We ran scalar-relativistic ωB97M-V on an isolated neutral Cl–Re atom pair (lowest-lying state found, measured from the free-atom dissociation limit) (remark: not checked against measurements; lacks spin-orbit coupling, which matters here) and found that its interaction energy (1 Å apart) is 132.7 eV, its interaction energy (1.1 Å apart) is 83.92 eV, its interaction energy (1.2 Å apart) is 52.89 eV, its interaction energy (1.3 Å apart) is 33.27 eV, its interaction energy (1.4 Å apart) is 20.59 eV and its interaction energy (1.5 Å apart) is 11.90 eV.